| formula | symmetry | method | remark | result |
|---|---|---|---|---|
| tungsten carbide (WC) | P-6m2, hexagonal | DFT (r2SCAN) | not checked against measurements | area-normalised bulk conductance in the ballistic limit ([11-20] direction, 300 K) 0.264 ×10¹⁵ S/m² |
| intermetallic RhAl | Pm-3m, cubic | RPBE on rescaled r2SCAN geometries | not checked against measurements | area-normalised bulk conductance in the ballistic limit ([1-21] direction, 300 K) 0.434 ×10¹⁵ S/m² |
| MoP | P-6m2 | RPBE on rescaled r2SCAN geometries | not checked against measurements | area-normalised bulk conductance in the ballistic limit ([10-10] direction, 300 K) 0.597 ×10¹⁵ S/m² |
| TaAs | I41md | PBEsol + non-self-consistent spin-orbit coupling on rescaled r2SCAN geometries | not checked against measurements | area-normalised bulk conductance in the ballistic limit ([001] direction, 300 K) 0.0195 ×10¹⁵ S/m² |
| IrAl | Pm-3m | RPBE on rescaled r2SCAN geometries | not checked against measurements | area-normalised bulk conductance in the ballistic limit ([111] direction, 300 K) 0.325 ×10¹⁵ S/m² |
| intermetallic NiAl | Pm-3m, cubic | RPBE on rescaled r2SCAN geometries | not checked against measurements | area-normalised bulk conductance in the ballistic limit ([010] direction, 300 K) 0.966 ×10¹⁵ S/m² |
| Ru | P6$_3$/mmc, hexagonal | DFT (r2SCAN) | not checked against measurements | area-normalised bulk conductance in the ballistic limit ([11-20] direction, 300 K) 1.46 ×10¹⁵ S/m² |
| Cu | Fm-3m | PBEsol on rescaled r2SCAN geometries | not checked against measurements | area-normalised bulk conductance in the ballistic limit ([1-10] direction, 300 K) 1.18 ×10¹⁵ S/m² |
| vanadium silicide (VSi$_2$) | P6$_2$22, hexagonal | RPBE on rescaled r2SCAN geometries | not checked against measurements | area-normalised bulk conductance in the ballistic limit ([10-10] direction, 300 K) 0.410 ×10¹⁵ S/m² |
| MoSi2 | I4/mmm | PBEsol + non-self-consistent spin-orbit coupling on rescaled r2SCAN geometries | not checked against measurements | area-normalised bulk conductance in the ballistic limit ([010] direction, 300 K) 0.117 ×10¹⁵ S/m² |
| ruthenium silicide (RuSi) | Pm-3m, cubic | RPBE on rescaled r2SCAN geometries | not checked against measurements | area-normalised bulk conductance in the ballistic limit ([110] direction, 300 K) 0.441 ×10¹⁵ S/m² |
| W | Im-3m, cubic | RPBE on rescaled r2SCAN geometries | not checked against measurements | area-normalised bulk conductance in the ballistic limit ([001] direction, 300 K) 0.901 ×10¹⁵ S/m² |
| RuAl | Pm-3m | PBEsol + non-self-consistent spin-orbit coupling on rescaled r2SCAN geometries | not checked against measurements | area-normalised bulk conductance in the ballistic limit ([1-10] direction, 300 K) 1.34 ×10¹⁵ S/m² |
| zirconium nitride (ZrN) | Fm-3m, cubic | PBEsol + non-self-consistent spin-orbit coupling on rescaled r2SCAN geometries | not checked against measurements | area-normalised bulk conductance in the ballistic limit ([100] direction, 300 K) 1.05 ×10¹⁵ S/m² |
| Au | Fm-3m, cubic | PBEsol + non-self-consistent spin-orbit coupling on rescaled r2SCAN geometries | not checked against measurements | area-normalised bulk conductance in the ballistic limit ([111] direction, 300 K) 0.855 ×10¹⁵ S/m² |
| Nb | Im-3m | DFT (r2SCAN) | not checked against measurements | area-normalised bulk conductance in the ballistic limit ([1-21] direction, 300 K) 1.86 ×10¹⁵ S/m² |